BaCaSnSb2 in Cmc21; DFT-HSE06; theoretical VBM–CBM gap 0.33 eV
monoclinic Sr$_2$Au$_2$In$_3$ in C2/m; DFT-r2SCAN; formation energy per atom -0.61 eV atom⁻¹
La8RhPt5 in I-4; DFT-r2SCAN; average partial charge on lanthanum by Bader partitioning 1.37 e; average partial charge on rhodium by Bader partitioning -1.78 e; average partial charge on platinum by Bader partitioning -1.84 e
orthorhombic Sc$_3$P$_2$ in Pnma; DFT-r2SCAN; ρ × λ (worst axis) 37.3 ×10⁻¹⁶ Ω m²; spin polarization of the current 23 %
monoclinic Rb$_5$F$_6$ in C2/m; DFT-r2SCAN; formation energy per atom -2.56 eV atom⁻¹
MgGa2SiAs4 in I-42m; DFT-r2SCAN; magnesium electric field gradient (V$_{zz}$) 0.71 ×10²¹ V/m²; asymmetry parameter of the electric field gradient at Mg 0.00; unsigned quadrupole coupling constant (QCC) of Mg 3.43 MHz; frequency of the uppermost Mg NQR line 1.03 MHz; gallium electric field gradient (V$_{zz}$) 0.95 ×10²¹ V/m²; asymmetry parameter of the electric field gradient at Ga 0.00
hexagonal ZnGa$_{15}$ in P-6m2; DFT-r2SCAN; CIELAB lightness 95; color coordinate a* -1; b* value -1; chroma C* 1
rock salt copper monobromide; DFT-r2SCAN; shortest Cu–Br bond length 2.68 Å
CaAu8Sn2 in Immm; DFT-r2SCAN; DOS(E$_F$) 0.30 per eV per atom
C18H24CuN2O12 in P-1; r²SCAN+rVV10; Pugh's ratio B/G 2.93; longitudinal speed of sound 4.28 km s⁻¹; speed of sound (transverse waves) 2.08 km s⁻¹; mean sound velocity v$_m$ 2.33 km s⁻¹; characteristic Debye temperature Θ 338 K; minimal lattice thermal conductivity (k$_{min}$) 1.1 W/m-K
tetragonal LaPtGe$_3$ in I4mm; DFT-r2SCAN; G-modulus 42.8 GPa; tensile modulus 113 GPa; ν 0.32; crystal density 9.03 g/cm^3; incompressibility K 105 GPa; universal anisotropy index (5G_V/G$_R$ + K$_V$/K$_R$ − 6) 0.04
orthorhombic Ti$_3$B$_3$N in Cmcm; DFT-r2SCAN; Ti 3d contribution to N(E$_F$) in states per eV per Ti atom 0.56; B 2p contribution to N(E$_F$) in states per eV per B atom 0.052; N 2p contribution to N(E$_F$) in states per eV per N atom 0.050
trigonal Ti$_3$VAl$_2$C$_2$ in P3m1; DFT-r2SCAN; volume-normalised absorption cross-section of a small spherical particle in water over 400–700 nm 13 μm²/μm³; volume-normalised absorption cross-section of a small spherical particle in water over 700–1350 nm 5.8 μm²/μm³
V2Al5Ge5 in Cmcm; DFT-r2SCAN; 3d-projected electron count per V site in the occupied bands 4.1; band center ε_3d − E$_F$ of occupied V states -2.05 eV; 3p-projected electron count per Al site in the occupied bands 1.9; band center ε_3p − E$_F$ of occupied Al states -4.99 eV; 4s-projected electron count per Ge site in the occupied bands 1.3; band center ε_4s − E$_F$ of occupied Ge states -8.94 eV
tetragonal Sc$_2$RuPt$_3$Si$_4$ in P-4m2; DFT-r2SCAN; 3d-projected electron count per Sc site in the occupied bands 1.8; band center ε_3d − E$_F$ of occupied Sc states -2.26 eV; 4d-projected electron count per Ru site in the occupied bands 7.6; band center ε_4d − E$_F$ of occupied Ru states -2.73 eV; 5d-projected electron count per Pt site in the occupied bands 8.9; band center ε_5d − E$_F$ of occupied Pt states -4.96 eV
tetragonal K$_4$PuF$_{10}$ in I4/m; DFT-r2SCAN; DOS at E$_F$ with SOC 0.38 per eV per atom
RhCu6Au in P4/mmm; DFT-r2SCAN; ρ × λ (worst axis) 11.4 ×10⁻¹⁶ Ω m²
safflorite (cobalt diarsenide) in Pnnm; DFT-r2SCAN; 11 component of the elastic stiffness tensor in Voigt notation 286 GPa; 12 component of the elastic stiffness tensor in Voigt notation 61.2 GPa; 13 component of the elastic stiffness tensor in Voigt notation 125 GPa; 22 component of the elastic stiffness tensor in Voigt notation 346 GPa; 23 component of the elastic stiffness tensor in Voigt notation 55.3 GPa; 33 component of the elastic stiffness tensor in Voigt notation 183 GPa
monoclinic bismuth(V) fluoride in C2/c; r²SCAN+rVV10 shifted to the HSE06 gap; RI (long-wavelength limit) 1.64; ion-clamped dielectric constant 2.69; RI at 589 nm 1.67; long-wavelength birefringence 0.098; Δn(589 nm) 0.108; V$_d$ 30
orthorhombic Y$_3$ScZn$_2$ in Pmc2$_1$; DFT-r2SCAN; shortest Y–Zn bond length 2.84 Å; shortest Sc–Zn bond length 2.89 Å
cubic V$_2$IrAl in F-43m; DFT-r2SCAN; formation energy per atom -0.64 eV atom⁻¹
tetragonal Sc$_4$ZrRu in P4/mmm; DFT-r2SCAN; Sc 3d contribution to N(E$_F$) in states per eV per Sc atom 0.80; Zr 4d contribution to N(E$_F$) in states per eV per Zr atom 1.10; Ru 4d contribution to N(E$_F$) in states per eV per Ru atom 0.11
triclinic Eu$_2$FeN$_3$ in P-1; DFT-r2SCAN; net magnetization 2.67 μ_B/atom
orthorhombic Sc$_3$FeC$_4$ in Immm; DFT-r2SCAN; 450 nm reflectance 39 %; 550 nm reflectance 45 %; 633 nm reflectance 46 %; 650 nm reflectance 46 %